compound, system, functional, remark, result
methylated a-SiO2 (SiOCH model) with 2.8 Si-CH3 and 1.4 OH per nm², "reaction O-[C3H9Si]* + Si(OH)(OtBu)3 → O-Si(OtBu)3* + [C3H9Si]OH (Si(OH)(OtBu)3 = tris(tert-butoxy)(hydroxy)silane) at a full inhibitor layer of (dimethylamino)trimethylsilane (bound by SiMe3(NMe2) + H* → SiC3H9* + C2H7N; 0.7 per nm²), A = 1.45 nm², P = 10 Pa", transition-state theory on rev-vdW-DF2//r²SCAN+rVV10, "not checked against measurements; a higher saddle may lie on the way; from a constrained structure, not a true saddle; one patch of a glass that a learned potential made; the slab may have a lower form; with estimated vibrations", "log10 of net reaction events per site per second at 150 °C, disregarding competing reactions -33.3; log10 of net reaction events per site per second at 250 °C, disregarding competing reactions -27.6; log10 of net reaction events per site per second at 350 °C, disregarding competing reactions -23.8"
amorphous HfO2 surface bearing 6.7 OH groups per nm², "reaction O-H* + MoCl5 → O-MoCl4* + HCl at a full inhibitor layer of acetylacetone (enol) (bound by Hacac + OH* → C5H7O2* + H2O; 3.3 per nm²), A = 1.19 nm², P = 10 Pa", transition-state theory on rev-vdW-DF2//r²SCAN+rVV10, "not checked against measurements; a product has no bond to the surface, and might desorb; a surface atom is drawn up, over an unknown barrier; an electron may have moved between the precursor and the surface; from a constrained structure, not a true saddle; one patch of a glass that a learned potential made; the adsorbed precursor is ionized, so this holds only at about one per cell; with estimated vibrations", "log10 of net reaction events per site per second at 250 °C, disregarding competing reactions -4.7; log10 of net reaction events per site per second at 400 °C, disregarding competing reactions -4.1; log10 of net reaction events per site per second at 550 °C, disregarding competing reactions -3.7"
pristine TiN(100), "reaction [C5H7O2]* + Ru(cymene)(chd) → [C5H7O2]Ru(cymene)* + chd (Ru(cymene)(chd) = (1,3-cyclohexadiene)(p-cymene)ruthenium) at a full inhibitor layer of acetylacetone (enol) (bound by Hacac → C5H7O2* + ½ H2; 3.4 per nm²), A = 1.78 nm², P = 10 Pa", transition-state theory on optB88-vdW//r²SCAN+rVV10, "not checked against measurements; from a constrained structure, not a true saddle; with estimated vibrations", log10 of the reaction probability per impingement at T = 250 °C -50.8
"W(110)-(2×1)-O (0.5 ML, threefold hollow sites)", "reaction Hf(NMe2)4 → C8H23HfN4* + H* (by C-H scission, on the surface's metal atoms; Hf(NMe2)4 = tetrakis(dimethylamido)hafnium) at a full inhibitor layer of butanethiol (bound by BuSH → C4H9S* + ½ H2; 5.3 per nm²), 1.70 nm² of surface per supercell", r²SCAN+rVV10, "not checked against measurements; from a constrained structure, not a true saddle", "ΔETS (vs. separated reactants) 3.16 eV; activation barrier from the adsorbed state 3.81 eV; increase in TS energy caused by the inhibitor, relative to the uninhibited surface, each at its best site 5.56 eV"
"Mo(110)-(2×1)-O (0.5 ML, threefold hollow sites)", "reaction [C4H9S]* + Hf(NMe2)4 → NMe2* + [C4H9S]Hf(NMe2)3 (Hf(NMe2)4 = tetrakis(dimethylamido)hafnium) at a full inhibitor layer of butanethiol (bound by BuSH → C4H9S* + ½ H2; 5.0 per nm²), less one molecule per cell,, 1.82 nm² of surface per supercell", rev-vdW-DF2//r²SCAN+rVV10, not checked against measurements; the reference layer relaxed to a lower form, ΔE_rxn (separated reactants → adsorbed products) 1.13 eV
clean (111) facet of Cu, "bis(ethylcyclopentadienyl)ruthenium adsorbed on a full inhibitor layer of butanoic acid (bound by nPrCOOH → C4H7O2* + ½ H2; 6.1 per nm²), 1.48 nm² of surface per supercell", rev-vdW-DF2//r²SCAN+rVV10, not checked against measurements, molecular adsorption energy (negative if bound) -0.45 eV
clean (0001) facet of Ru, "reaction 2 SiC4H11O3* → SiC4H12O3* + C4H9 + SiHO3* at a full inhibitor layer of butyltrihydroxysilane (bound by Si(nBu)(OH)3 → SiC4H11O3* + ½ H2; 5.1 per nm²), 1.57 nm² of surface per supercell", transition-state theory on r²SCAN+rVV10, this method missed its lab check on layers' densities and losses; with estimated vibrations, "Arrhenius activation energy for the forward reaction (250 °C) 2.62 eV; log10 of the forward pre-exponential factor (in s⁻¹) at 250 °C 13.8; log10[k₊ (s⁻¹)] for the forward reaction at 250 °C -11.4; log10 of the one-way (forward) rate per site in s⁻¹ at 250 °C, with no reverse reaction -11.4"
wurtzite CoO(0001) with 5.7 bridging OH per nm² (a model of cobalt's native oxide), "HfI4 adsorbed, 1.40 nm² cell", HSE06-D3(BJ)//r²SCAN+rVV10, not checked against measurements; includes a rearrangement of the surface, molecular adsorption energy (negative if bound) -4.49 eV
"hydroxylated rutile SnO2(110), with 4.7 terminal OH and 4.7 bridging OH per nm²", "reaction O-[C3H9Si]* + HfCl4 → O-HfCl3* + [C3H9Si]Cl at a full inhibitor layer of (dimethylamino)trimethylsilane (bound by SiMe3(NMe2) + H* → SiC3H9* + C2H7N; 2.3 per nm²), less one molecule per cell,, 1.29 nm² cell", r²SCAN+rVV10, not checked against measurements; sensitive to the slab's thickness, ΔE_rxn (separated reactants → adsorbed products) -0.94 eV; ΔE_rxn (separated reactants → separated products) -0.59 eV
amorphous Al2O3 with 7.2 OH per nm², "reaction O-H* + MoF6 → O-MoF5* + HF at a full inhibitor layer of bis(dimethylamino)dimethylsilane (bound by SiMe2(NMe2)2 + H* → SiC4H12N* + C2H7N; 1.8 per nm²), 1.11 nm² cell", rev-vdW-DF2//r²SCAN+rVV10, not checked against measurements; one patch of a glass that a learned potential made; the slab has a lower form; the top may be a constrained point on the way into the layer, "increase in TS energy caused by the inhibitor, relative to the uninhibited surface, each at its best site 0.52 eV"